Computed values

formula	symmetry	case	theory	remark	surface energy [J/m²]
MoRuAl4	Cmmm	(010) surface, 12.7 Å film	r2SCAN	doubtful: it includes the strain energy of another functional's geometry	1.05
Mg2Pd4In3	P-3m1	(11-20) surface, 9.1 Å film	SevenNet-0 (machine-learned potential)	-	0.70
TiV5	Cmmm	(100) surface, 8.6 Å film	optB88-vdW	doubtful: it includes the strain energy of another functional's geometry	2.49
IrNbMg₂(110) surface	F-43m	d_slab = 13.5 Å	N12	doubtful: it includes the strain energy of another functional's geometry	2.03
beta-Nb₂C(10-10) surface	P-31m	d_slab = 6.2 Å	HSE06	doubtful: it includes the strain energy of another functional's geometry	3.17
FeRuLa₂Si₄(010) surface	Amm2	d_slab = 6.3 Å	HSE06	doubtful: it includes the strain energy of another functional's geometry	1.48
HgZn2S2Se	P3m1	(11-20) surface, 6.0 Å film	r2SCAN	-	0.39
MoTaN₂(11-20) surface	P-6m2	d_slab = 4.3 Å	PET-OMAD-S (machine-learned potential)	-	2.62
Ga₂Au₂Sb(0001) surface	P6₃/mmc	d_slab = 6.4 Å	HISS+SOC	doubtful: it includes the strain energy of another functional's geometry	0.72
CoNb₈(100) surface	I4/mmm	d_slab = 9.6 Å	HSE06	doubtful: it includes the strain energy of another functional's geometry	2.20
CuSrSeF(100) surface	P4/nmm	d_slab = 8.0 Å	r2SCAN	-	0.61
GaFe₅Ti₄(110) surface	P4/mmm	d_slab = 8.2 Å	r2SCAN	doubtful	2.00
Ni₂CoMoSi₅(010) surface	Imm2	d_slab = 7.6 Å	LDA	doubtful: it includes the strain energy of another functional's geometry	2.01
GaPd₂La(11-20) surface	R-3m	d_slab = 13.1 Å	SevenNet-l3i5 (machine-learned potential)	-	0.82
Ag₂SrTe₂(001) surface	C2/c	d_slab = 13.5 Å	r2SCAN	-	0.16
HfSr₂S₄(100) surface	Pbam	d_slab = 14.6 Å	HSE12s+SOC	doubtful: it includes the strain energy of another functional's geometry	0.86